Simulation summary

baddeleyite-type HfO$_2$, lanthanum substituting for hafnium neighboring niobium substituting for hafnium ($\mathrm{La_{Hf}}$–$\mathrm{Nb_{Hf}}$), charge -1, spin 1/2, about C1 symmetry, nucleus: Hf with 7 O at 2.06 to 2.26 Å, 3.42 Å from the atom with the most spin | HSE06 (remark: hardly checked against measurements for such a metal; the isotropic part lacks core polarization) | isotropic ¹⁷⁷Hf hyperfine coupling a: 6.42 MHz | axial ¹⁷⁷Hf hyperfine coupling b (A∥ = a + 2b): 0.16 MHz
HfZrO4 (space group Pc), Co on Hf's site, polar orthorhombic phase, Hf and Zr in alternate (001) planes, charge -2, spin 3/2, about C1 symmetry, nucleus: Hf with 7 O at 2.04 to 2.30 Å, 3.71 Å from the atom with the most spin | r2SCAN on HSE06 geometries (remark: hardly checked against measurements for such a metal; the isotropic part lacks core polarization) | isotropic ¹⁷⁷Hf hyperfine coupling a: 0.91 MHz | axial ¹⁷⁷Hf hyperfine coupling b (A∥ = a + 2b): 0.13 MHz